RPBE + transition-state theory with r2SCAN vibrations gives palladium monosilicide (PdSi) (Pnma) (stoichiometric crystal) (remark: the same calculation in r2SCAN missed its lab check on diffusion in compounds; a lower path may exist) a diffusion activation energy Q of Si along [010] for net transport, not tracer diffusion, at 300 °C of 1.59 eV, a log₁₀ of the b-axis Si diffusivity for net mass transport (not the tracer diffusivity) in cm²/s at 100 °C of -23.2, a log₁₀ of the b-axis Si diffusivity for net mass transport (not the tracer diffusivity) in cm²/s at 300 °C of -15.8 and a log₁₀ of the b-axis Si diffusivity for net mass transport (not the tracer diffusivity) in cm²/s at 400 °C of -13.7.
RPBE + transition-state theory with r2SCAN vibrations predicts that titanium disilicide (TiSi2) (Cmcm) (0.2 at.% excess Si) (remark: the same calculation in r2SCAN missed its lab check on diffusion in compounds; leaves out a mechanism that could be faster; a lower path may exist) has a diffusion activation energy Q of Si along [010] for net transport, not tracer diffusion, at 300 °C of 2.84 eV, a log₁₀ of the b-axis Si diffusivity for net mass transport (not the tracer diffusivity) in cm²/s at 100 °C of -37.6, a log₁₀ of the b-axis Si diffusivity for net mass transport (not the tracer diffusivity) in cm²/s at 300 °C of -24.2 and a log₁₀ of the b-axis Si diffusivity for net mass transport (not the tracer diffusivity) in cm²/s at 400 °C of -20.5.